ωB97M-V with measured sublimation enthalpies run on reaction Mo(PhEt)2(g) + 32 N2O(g) → Mo(s) + 16 CO2(g) + 10 H2(g) + 32 N2(g), PhEt: ethylbenzene (remark: this method missed its lab check) finished: enthalpy change of the reaction at 298 K = -95.71 eV
ωB97M(2) with measured sublimation enthalpies run on reaction Ru(dmbd)(CO)3(g) + 6 (CH3)2NNH2(g) → Ru(s) + 6 CH3NCH2(g) + 6 HCN(g) + 3 CO(g) + 11 H2(g), dmbd: 2,3-dimethylbutadiene (remark: the same calculation in ωB97M-V missed its lab check) finished: enthalpy change of the reaction at 298 K = 10.55 eV